Computed values

Q: What does DFT-r2SCAN give for NZP-type KZr2(AsO4)3?
A: The density is 3.59 g/cm³, the energy above competing phases is -39 meV/atom and the cohesive energy is 5.34 eV/atom.

Q: What does the study of a defect (r2SCAN, against HSE06's band edges) give for B on the Si site in BaSiN2 (Cmce, no. 64)?
A: The defect's formation energy in mid-gap, under the growth that favours it is 1.56 eV.

Task: estimate the a search for surface states (r2SCAN+rVV10) result for BaIn2Sb4 (Pnma, no. 62) (remark: a narrow gap among heavy atoms, without spin-orbit coupling).
Answer: theoretical semilocal surface band gap 0.39 eV

Q: What does a fit to the RPA's screening (on r2SCAN's bands) give for HgAu2SiTeS3 (Cm, no. 8)?
A: The inverse range of the screening is 1.24 Å⁻¹.

Task: estimate the r2SCAN+rVV10 result for the (10-17) facet of Y2SiTe (R-3m, no. 166).
Answer: work function 4.28 eV

Q: What does DFT-r2SCAN give for La5N4 (I4/m, no. 87)?
A: The elongation of the equilibrium shape is 1, the flatness of the equilibrium shape is 1.14, the share of the equilibrium shape on its main form of face is 26 %, the mean surface energy of the equilibrium shape is 0.72 J/m², the formation energy of a 5 nm particle is -1.240 eV per atom and the sphericity of the equilibrium shape is 0.93.

Q: What does r2SCAN+rVV10 give for the He interstitial in wurtzite magnesium telluride?
A: The binding energy of one added He atom is -0.25 eV, the volume that one added He atom takes up is 4.4 Å³ and the change of the cell's net moment with one He atom added is 0.00 μB.

Q: What does DFT-r2SCAN give for Pt2Sc2O7 (Fd-3m)?
A: The magnetic moment is 0.00 μB/atom.